DFT results

a single W adatom on two layers of pseudomorphic Pt on Ir(111) by transition-state theory on RPBE with r2SCAN+rVV10's prefactor (remark: not checked against measurements; the added element's arrangement is assumed) → rate per path of hopping in the easiest direction (25 °C) 5.4e+09 s⁻¹, rate per path of hopping in the easiest direction (100 °C) 2.1e+10 s⁻¹, rate per path of hopping in the easiest direction (250 °C) 9.6e+10 s⁻¹
hydrogenated a-SiC containing 42 atom % H (Si40C44H60 supercell), reaction Si-CH3 + H2S → Si-SH + CH4 of one molecule with one Si-CH3 bond, one scissile bond of 1.85 Å picked for a low-energy TS, attacked Si centre bearing 4 C, departing C bearing 3 H and 1 Si at 105°, 111° and 116° to the scissile bond by PBE0-D3(BJ) on r2SCAN+rVV10 geometries (remark: barely checked against measurements; the glass is a bond-switching model; probably about 0.2 eV too low, to judge by coupled cluster on molecules) → transition-state energy (relative to the free gas and the empty glass) 1.78 eV, activation barrier (from the molecule's lowest state beside the bond) 1.88 eV
Si vacancy near the SiO2/Si(001) interface (model 3), Δz = 2.1 Å into Si from interface 1, site with coordination 4 (all Si) by HSE06 (remark: one site in one model; the defect moves or rebonds away from this site; its rebonding leaves an atom further out short of a bond) → net spin moment (charge state +2) 0.00 μB, shortest distance across the vacancy, Si-Si (charge state +2) 2.39 Å
bare W(110), band of the C-C stretch of CH3 bonded to C (mixed with the rock of CH3 bonded to C; skeletal bend at S bonded to C and three W; one mode per cell) at the reacting site after the step EtSH → SEt* + H* (EtSH dissociates at a bond to H), 1.1 nm² cell by rev-vdW-DF2 (remark: not checked against measurements; the product may have lower forms) → infrared intensity (per cell, field normal to the surface) 0.8 km/mol
bare GaN(10-10), O atom (bonded to H and C; donating an H bond to N) of intact adsorbed hexafluoroacetylacetone (enol), coverage 1.01 per nm² by r2SCAN ΔSCF on r2SCAN+rVV10 geometries (remark: its lab check passed, but had no case like this; at best metastable, as a reacted form is lower) → core-level O 1s binding energy (from the vacuum level of the adsorbate-free surface, calibrated to one measured line) 536.53 eV
a free-standing (001) film of 6 cation layers cut from θ (C2/m) Al2O3, indexed on a 11.8 × 2.9 × 5.6 Å cell, bare by r2SCAN+rVV10 (remark: this method missed its lab check) → change from the bulk in the spacing between cation layers 1 and 2 (counted from the surface, mean of both faces) 1.0 %, change from the bulk in the spacing between cation layers 2 and 3 (counted from the surface, mean of both faces) 1.9 %, change from the bulk in the spacing between cation layers 3 and 4 (counted from the surface, mean of both faces) -0.3 %
ZnO (P63mc) with Mo on 1.39% of the Zn sites (5.9×10²⁰ cm⁻³), periodic array of neutral dopants, at the undoped r2SCAN lattice, site symmetry 3m, no spin-orbit coupling by LAK on r2SCAN geometries (remark: the same calculation in HSE06 missed its lab check) → calculated change in the band gap on doping (between the host-like band edges) -0.008 eV
CO adsorbed on Mo(110) precovered with 2.3 acac per nm², 1.75 nm² cell, acac: acetylacetonate by optB88-vdW//rev-vdW-DF2 (remark: the same calculation in rev-vdW-DF2 missed its lab check on clean surfaces; the layer has a lower arrangement that the search missed; the clean surface's cell may differ in width) → change in adsorption energy from the clean surface (positive if weaker) 0.06 eV
the gas-phase insertion TaH3Cp2 + SiH2 → TaH2(SiH3)Cp2 by ωB97X-D3(BJ) → Hirshfeld charge on the Ta in the product 0.25 e, Hirshfeld charge on the Si in the product 0.08 e
β-Si3N4(0001) surface with 6.0 OH/nm² and 6.0 NH/nm², ordered monolayer of the silanetriol C11H24O3Si (O-H* + R-Si(OH)3 → O-Si(OH)2R* + H2O, R = undec-10-enyl) by r2SCAN+rVV10 on rev-vdW-DF2 geometries (remark: not checked against measurements; the silanes aren't cross-linked; the uncoated surface has a lower, rebuilt form; a small difference, which magnifies errors) → reaction energy per added molecule (on going from 2.00 to 4.00 per nm², negative if favourable) -0.7 eV
amorphous In-Zn mixed oxide with a molar In-to-Zn ratio of 1:5, O atom (neighbours Zn at 1.93 Å (which has 4 O), Zn at 2.04 Å (4 O), Zn at 2.07 Å (4 O), In at 2.18 Å (5 O)), quenched structure 3, no defects by r2SCAN ΔSCF (remark: not checked against measurements; a learned potential made the glass) → core-level O 1s binding-energy shift (relative to its element's mean in the defect-free film) -0.41 eV
the reaction Si3H8* → SiH3SiHSiH3* + H* on Co/Si-terminated CoSi(100) precovered with 1.3 iPr-amd per nm², 1.56 nm² cell, iPr-amd: N,N'-diisopropylacetamidinate by harmonic transition-state theory on rev-vdW-DF2 (remark: this method missed its lab check on clean surfaces' barriers) → log10 of the backward rate constant in s⁻¹ (300 °C, per site at unit coverages) 12.5, log10 of the reaction probability per collision from the gas (300 °C, if the layer doesn't block it) 0.0
amorphous In-Ga mixed oxide with a molar In-to-Ga ratio of 2:1, In atom (bonded to 5 O; to 6 O without the defect; 2.43 Å from the defect) at an O vacancy (charge +2; the missing O was bonded to 4 In; nearest metals In at 2.3 Å, In at 2.4 Å, In at 2.5 Å, In at 2.8 Å and In at 3.0 Å) by HSE06 on r2SCAN geometries (remark: such values missed their lab check, which had only other elements; a learned potential made the glass) → quadrupole coupling C_Q of ¹¹⁵In -230 MHz
hydroxylated monoclinic HfO2(-111) with terminal and bridging OH densities of 2.3 and 2.3 nm⁻² respectively, band of the rock of CH3 bonded to Al (mixed with the rock of CH3 bonded to Al and Hf; 2 modes per cell) at the reacting site after the step O-H* + AlMe3 → O-AlMe2* + CH4, in-plane cell area of 1.3 nm² by r2SCAN+rVV10 (remark: not checked against measurements; the product may have lower forms) → infrared intensity (per cell, field normal to the surface) 35 km/mol
the reaction TiF4* + SiI3* → TiF3* + SiFI3* on Si/Ti-terminated Ti5Si3(0001) by harmonic transition-state theory on r2SCAN+rVV10//rev-vdW-DF2 (remark: the same calculation in rev-vdW-DF2 missed its lab check on barriers; run without spin, with rev-vdW-DF2's change with spin added; the program warned about an electronic state) → log10 of the forward rate constant in s⁻¹ (200 °C, per site at unit coverages) -7.5, log10 of the forward rate constant in s⁻¹ (300 °C, per site at unit coverages) -3.9, log10 of the forward rate constant in s⁻¹ (400 °C, per site at unit coverages) -1.3, log10 of the backward rate constant in s⁻¹ (300 °C, per site at unit coverages) 12.4
AlN(0001)-2x2 (clean, with Al adatoms), reaction PH3(g) → PH2* + H* (dissociative adsorption; PH2 goes to the Al rest atom and H to the Al adatom) at an adatom and the nearest rest atom (bare Al and bare Al), in-plane supercell area of 1.00 nm² by r2SCAN+rVV10 (remark: not checked against measurements; one fragment hasn't reached its own site; other bonds change too) → reaction energy (from the separated reactants to the product) -2.12 eV
the reaction SiH2I2* → SiHI2* + H* on Si-terminated C54-TiSi2(111) precovered with 4.4 CH3CH(CH3)O per nm², 1.36 nm² cell by RPBE//rev-vdW-DF2 (remark: not checked against measurements; the surface itself rearranges; the layer rearranges into a lower form than its reference; an adsorbed state may be short-lived; the layer rearranges into a higher form than its reference, and a lower one may exist; the layer has a lower arrangement that the search missed; the search may have missed a lower arrangement of the layer) → reaction energy (each species adsorbed separately) 2.36 eV
the reaction CCHCHCC* → CHCHC* + C2* on Sc/Si-terminated ScSi(010) (axes c < a < b) by rev-vdW-DF2 → C-C distance in the transition state (breaking bond) 1.92 Å, magnitude of the transition state's imaginary frequency (rigid slab) 285 cm-1, net Bader charge on the adsorbate in the transition state -3.81 e, zero-point correction to the forward barrier -0.05 eV
amorphous-phase Ga2O3, O atom (neighbours Ga at 1.87 Å (which has 4 O), Ga at 1.91 Å (4 O), Ga at 1.92 Å (3 O); 3.22 Å from the defect) at an O vacancy (charge 0; the missing O was bonded to 3 Ga; nearest metals Ga at 1.4 Å, Ga at 1.7 Å, Ga at 2.5 Å, Ga at 3.3 Å and Ga at 3.4 Å) by HSE06 on r2SCAN geometries (remark: such values missed their lab check; a learned potential made the glass) → quadrupole coupling C_Q of ¹⁷O 4.79 MHz, field-gradient asymmetry η 0.74
IrAl (space group Pm-3m), W migration by the vacancy mechanism, on Al's site, paired with a vacancy of Al by optB86b-vdW on r2SCAN geometries (remark: the same calculation in r2SCAN missed its lab check; may not be converged with the cell's size) → activation energy of diffusion at a fixed vacancy concentration 3.08 eV
diffusion of the interstitial N along the (112)[1-10] symmetric tilt grain boundary in C11b WSi2 by PBEsol (remark: not checked against measurements) → segregation energy from the same defect in bulk WSi2 (negative if bound) -1.32 eV
Ta4N3 (space group I4/mmm, tetragonal), bismuth atom occupying a nitrogen lattice site, defect rock-salt structure with ordered vacancies, lowest of the crystallographically distinct sites by r2SCAN (remark: not checked against measurements; the ideal crystal is unstable in this method) → solution energy (against bulk Bi and N2) 12.18 eV
rutile titanium dioxide, molybdenum atom occupying a titanium lattice site, charge 0, spin 1, about C2h symmetry, nucleus: O with 2 Ti at 1.96 to 1.97 Å and 1 Mo at 1.99 Å, 1.99 Å from the atom with the most spin, mean of 2 alike by HSE06 → isotropic ¹⁷O hyperfine coupling a 3.10 MHz, axial ¹⁷O hyperfine coupling b (A∥ = a + 2b) -1.88 MHz, quadrupole coupling eQVzz/h of ¹⁷O 1.83 MHz, field-gradient asymmetry η 0.87, net spin on the atom (in its Voronoi cell) 0.030 electrons, net s spin on the atom (in its PAW sphere) -0.001 electrons
diamond-cubic Ge (space group Fd-3m), Al on Ge's site next to N on Ge's site, at the measured lattice, charge -1, spin 1/2, about Cs symmetry, nucleus: Ge with 4 Ge at 2.45 Å, 4.05 Å from the atom with the most spin, mean of 2 alike by DD-PBE0 on HSE06 geometries (remark: this charge is never the stable one) → net spin on the atom (in its Voronoi cell) 0.035 electrons